Simulation summary

BaTeF6 in Fdd2, (100) facet, F-terminated, with F and Ba beneath, from the bulk band edges by HSE06 -> electron affinity χ 1.53 eV